According to r2SCAN+rVV10, hexagonal AsK2SbZn2 (P-6m2) has a K 3p orbital occupancy per atom of 6.0, a normalized first moment of the occupied K 3p projected density of states about the VBM of -14.75 eV, a Zn 3d orbital occupancy per atom of 10, a normalized first moment of the occupied Zn 3d projected density of states about the VBM of -7.52 eV, a Sb 5s orbital occupancy per atom of 1.7 and a normalized first moment of the occupied Sb 5s projected density of states about the VBM of -9.32 eV. According to r²SCAN, tetragonal Pd3RhSb4Sr2 (P-4m2) has a Sb 5p orbital occupancy per atom of 3.7 and a centre of gravity of the occupied Sb 5p states with respect to the Fermi energy of -3.44 eV. At the r²SCAN level, K2RuW3O12 (R-3m) shows an O 2p orbital occupancy per atom of 4.9 and a normalized first moment of the occupied O 2p projected density of states about the VBM of -4.60 eV. At the r2SCAN+rVV10 level, orthorhombic C4H14GaN (Pnma) shows a N 2p orbital occupancy per atom of 4.0, a normalized first moment of the occupied N 2p projected density of states about the VBM of -4.85 eV, a H 1s orbital occupancy per atom of 0.8, a normalized first moment of the occupied H 1s projected density of states about the VBM of -3.58 eV, a Ga 4s orbital occupancy per atom of 0.9 and a normalized first moment of the occupied Ga 4s projected density of states about the VBM of -4.90 eV.